DFT results

Compound & Symmetry & System & Method & Remark & Result \\
\hline
CdZn$_3$ & Pmm2, no. 25 & under uniaxial strain of -0.8% in the [010] direction & PBEsol & doubtful: it relaxed to a cell whose proportions differ from the given one's by over 8% & density of states within about 0.2 eV of the Fermi level 0.242 states/eV per atom; mean Fermi velocity 9.618 10⁵ m/s; energy relative to the unstrained cell 0.096 meV/atom; uniaxial stress, positive in tension -0.681 GPa \\
SiGe & P6$_3$/mmc, no. 194 & - & GFN1-xTB (tight binding) & - & density of states within about 0.2 eV of the Fermi level 0.468 states/eV per atom; mean Fermi velocity 6.437 10⁵ m/s; energy relative to the Pmm2 structure 373.2 meV/atom \\
CuNiSeTe & R3m, no. 160 & at p = 4 GPa & PBEsol & - & density of states within about 0.2 eV of the Fermi level 0.598 states/eV per atom; mean Fermi velocity 5.669 10⁵ m/s \\
Hf$_2$ZrTi$_2$N$_5$ & Imm2, no. 44 & +2% (001) biaxial strain & revTPSS & - & density of states within about 0.2 eV of the Fermi level 0.366 states/eV per atom \\
HfZrNb2N4 & P2/m & -0.8% biaxial strain in the (001) plane & PBEsol & - & density of states within about 0.2 eV of the Fermi level 0.345 states/eV per atom; energy relative to the unstrained cell 2.219 meV/atom; mean in-plane stress, positive in tension -3.812 GPa \\
SrGa2H2 & P-3m1 & - & PBEsol & - & density of states within about 0.2 eV of the Fermi level 0.048 states/eV per atom \\
ScTaH2 & Pmmm & +1.5% biaxial strain in the (001) plane, other dimensions held & PBE & - & density of states within about 0.2 eV of the Fermi level 0.384 states/eV per atom; mean Fermi velocity 3.472 10⁵ m/s \\
ScGe$_2$BiSe$_5$ & P3m1, no. 156 & - & LDA & - & density of states within about 0.2 eV of the Fermi level 0.224 states/eV per atom \\